- NaRbClI (P4mm): PBE lattice parameter a 4.564 Å, lattice constant c 7.561 Å, mass density 2.854 g/cm^3, mean NN distance 2.983 Å, separation of the closest pair of atoms 2.687 Å
- BiIn2Te3(10-10) (P-3m1), 11.5 Å slab: PBE calculated energy gap 0.00 eV
- Hf2CN (P-3m1): LDA volume 11.6 Å^3/atom
- HfW2TiSi4 (Pmm2), neutral Ti-on-W antisite (Ti_W) (site 1 of 2), pure-element reservoirs, 32-atom supercell: PET-MAD-S 1.6 (machine-learned potential) (remark: doubtful: it relaxed to a cell whose proportions differ from the given one's by over 8%) defect formation energy -0.39 eV
- CoLiPO4(100) (I-4), 9.5 Å slab: PBEsol electron affinity 5.28 eV
- RbAsF6 (R-3), neutral F vacancy, 24-atom cell: PBEsol total magnetic moment per cell 1 μB, maximum spin magnetic moment on a single atom 0.123 μB
- Al2NP (R3m), (11-20) surface, 5.2 Å film: PBEsol electron affinity 4.42 eV
- HgCs2F4 (I4/mmm), O-on-F substitution (O_F) (next to 1 Hg), biaxially strained by -1.5% in the ordered crystal's own (001) plane, 1 out of 20: HSE06 calculated largest gap near EF 2.006 eV, calculated gap between the highest occupied and lowest unoccupied levels 1.776 eV, total magnetic moment per cell 1 μB, maximum spin magnetic moment on a single atom 0.469 μB
- AgCoGe2 (Pmc21): PET-OMat-S (machine-learned potential) incompressibility 93 GPa
- NiSi2(111) (Fm-3m), 9.4 Å slab: PBE surface energy σ 1.00 J m-2
- TaNb2N3 (P-6m2), neutral Ta vacancy, 24-atom cell, from the pure elements: LAK (remark: doubtful: it includes the strain energy of another functional's geometry) defect formation energy 3.36 eV
- WNbSe3Te (P3m1), neutral Cu at an interstitial site (Cu_i), pure-element reservoirs, 24-atom supercell: r²SCAN (remark: doubtful: it includes the strain energy of another functional's geometry) defect formation energy 0.51 eV
- alpha-AlNaO2 (R-3m), neutral Al vacancy (V_Al), biaxially strained by +1.2% in the (0001) plane (ordered-cell indices), supercell of 28 atoms: PBE+rVV10L total magnetic moment per cell 2.999 μB, maximum spin magnetic moment on a single atom 0.337 μB
- CdGeP2(11-20) (R3m), 4.0 Å slab: PBEsol surface energy σ 0.36 J m-2
- sudovikovite (PtSe2), neutral H at an interstitial site (H_i), (0001) biaxial strain ε = +1.5%, 27-atom cell, Pt-rich limit: PET-OMAD-S (machine-learned potential) (remark: doubtful: it includes the strain energy of another functional's geometry) defect formation energy 0.60 eV
- SnLiCl3 (R3c), Mg-on-Li substitution (Mg_Li), 1 out of 6: PBE lattice parameter a 7.011 Å, lattice constant c 18.61 Å, average bond length at the dopant site (6 nearest neighbors) 2.544 Å, relative change in volume per atom 0.874 %